Simulation summary

Na3Mg2SbSe6 [C2/m] by HSE -> calculated lowest direct bandgap 1.25 eV, calculated E_gap with SO coupling 1.08 eV, calculated Eg^dir (with SOC) 1.14 eV
LiGdMnO3 [Cmcm] by HSE -> calculated lowest direct bandgap 1.68 eV
Lu3TaO7 [Cmcm] by HSE -> calculated lowest direct bandgap 5.01 eV, calculated E_gap with SO coupling 4.95 eV, calculated Eg^dir (with SOC) 4.97 eV
Sr3Ce2ZrP6 [C2/m] by HSE -> calculated lowest direct bandgap 1.19 eV, calculated E_gap with SO coupling 0.72 eV